First-principles data

Task: estimate the r²SCAN+rVV10 result for a free-standing (101) film of 8 cation layers cut from polar orthorhombic (Pca21) HfO2 (polar axis c, with 3 × (O replaced by 2 F) on each face per 36 Å² cell) (remark: not checked against measurements; the bare film is only metastable; it may have no barrier to the lower form; only metastable).
Answer: ΔIP vs. bare film (bulk VBM reference, mean of both surfaces) 2.89 eV